Calculated properties

baddeleyite-type HfO₂, (Sc(Hf)–Y(Hf)) defect complex, charge -1, spin 1/2, about C1 symmetry, nucleus: Hf with 7 O at 2.02 to 2.21 Å, 2.17 Å from the atom with the most spin by r2SCAN on HSE06 geometries (remark: this charge is never the stable one; the isotropic part lacks core polarization) => isotropic ¹⁷⁷Hf hyperfine coupling a -17.0 MHz, axial ¹⁷⁷Hf hyperfine coupling b (A∥ = a + 2b) -0.57 MHz